Simulation summary

Calculations on polar o-Hf0.5Zr0.5O2 co-doped with cation-site Ga (3.12%) and anion-site F (1.56%) (zero stress, single Zr16Hf15GaO63F SQS, single domain, axis 1 ∥ long axis, axis 3 ∥ P (fluorite reference)) with LDA (remark: not checked against measurements) yield a piezoelectric tensor component d33 of -2.9 pm/V, a piezoelectric tensor component d31 of -1.9 pm/V, a piezoelectric tensor component d32 of -2.2 pm/V, a piezoelectric tensor component d15 of -3.1 pm/V, a piezoelectric tensor component d24 of 8.7 pm/V and a d33,f piezo coefficient of a clamped thin film (c-axis direction) of -4.28 pm/V.